- clean (111) surface of copper, band of the antisymmetric C-H stretch of CH2 bonded to C and S (mixed with the antisymmetric C-H stretch of CH3 bonded to C; one mode per cell) at the reacting site after the step EtSH → SEt* + H* (EtSH dissociates at a bond to H), slab model with a cell area of 0.9 nm²: r2SCAN+rVV10 (remark: not checked against measurements; the product may have lower forms) IR intensity per cell from the dynamic dipole normal to the surface 14 km/mol
- clean Si(111)-2×2 with adatoms, band of the wag of BH2 bonded to Si (one mode per cell) at the reacting site after the step BH3(g) → BH2* + H* (at an adatom and the nearest rest atom (bare Si and bare Si)), slab model with a cell area of 1.5 nm²: PBEsol (remark: not checked against measurements; the product may have lower forms; rough, from few k-points) IR intensity per cell summed over both in-plane directions 11 km/mol
- α-cristobalite SiO2(101) with 4.9 single silanols per nm², band of the Hf-N stretch of N bonded to two C and Hf (mixed with the rock of CH3 bonded to N; one mode per cell) at the reacting site after the step O-H* + HfCp(NMe2)3 → O-Hf(C5H5)(NMe2)2* + HNMe2, 1.6 nm² cell: r2SCAN+rVV10 (remark: not checked against measurements; the product may have lower forms) IR intensity per cell from the dynamic dipole normal to the surface 0.1 km/mol
- hydroxylated (-111) face of monoclinic-phase HfO2 with singly coordinated OH at 2.3 nm⁻² and bridging OH at 2.3 nm⁻², band of the bend of OH bonded to two Hf (the lower in wavenumber of 2 such; 2 modes per cell) at the reacting site before the step O-H* + Hf(OMe)4 → O-Hf(OMe)3* + MeOH, slab model with a cell area of 1.3 nm²: r2SCAN+rVV10 (remark: not checked against measurements) IR intensity per cell from the dynamic dipole normal to the surface 58 km/mol